S/W(100) (single adatom) / r²SCAN+rVV10 (remark: the slab's magnetism may be an artefact) / adatom–W bond length (shortest) at the lowest-barrier diffusion transition state 2.35 Å / height above the topmost atom of the clean surface at the saddle point of the lowest-barrier hop 1.88 Å / QTAIM (Bader) charge at the saddle point of the lowest-barrier hop -0.89 e / unsigned Hirshfeld spin moment of the adatom in the transition state for the easiest hop 0.00 Bohr magnetons